DFT results

AlB3N4 [Imm2], at 4 GPa | PBE+D4 | electron effective mass m* 0.49 mₑ
ScZnInO4 [R3m] | LDA | electron effective mass m* 0.25 mₑ
Sn4S5Se3 [P3m1] | LDA | electron effective mass m* 0.31 mₑ
Mo4S6SeTe [Pm], strained +2.25% in shear between [010] and [001] | GFN1-xTB (tight binding) (remark: doubtful: it relaxed to a cell whose proportions differ from the given one's by over 8%) | electron effective mass m* 0.85 mₑ
AlGa2InO6 [R3] | PBEsol | electron effective mass m* 0.24 mₑ
M'-lutetium orthotantalate [P2/c], uniaxial strain ∥ [010]: +2%, transverse dimensions constant | PBEsol | electron effective mass m* 1.92 mₑ
NaK2Cl3 [I4/mmm], -3% equibiaxial strain in (001), other strain components zero | r2SCAN | electron effective mass m* 0.44 mₑ
AlInSe2 [Cm] | PBE+D3(BJ) | electron effective mass m* 0.33 mₑ